{"formula": "clean (001) surface of InAs in the β2(2×4) structure", "case": "reaction SiH4(g) → SiH3* + H* (dissociative adsorption; SiH3 goes to the As atom and H to the In atom) at a threefold atom at the trench's edge and the dimer atom that it bears (bare In and bare As), 2.96 nm² cell", "xc": "r2SCAN+rVV10", "d_Si-As (new bond, final state) [Å]": 2.34, "d_H-In (new bond, final state) [Å]": 1.73}